At the r²SCAN on HSE06 geometries level, Vac_Si in zinc blende SiGe (an ordered alloy, charge -2, spin 1, about C3v symmetry, nucleus: Ge with 4 Si at 2.40 to 2.41 Å, 4.1 Å from the atom with the most spin, mean of 3 alike) (remark: the ground state is unsure) shows an atomic spin population (Voronoi partitioning) of 0.024 electrons.
According to PBEsol on HSE06 geometries, O_i–Al_Si in beta-silicon nitride (charge 0, spin 1/2, about C1 symmetry, nucleus: Si with 4 N at 1.72 to 1.74 Å, 3.07 Å from the atom with the most spin) has an atomic spin population (Voronoi partitioning) of 0.003 electrons.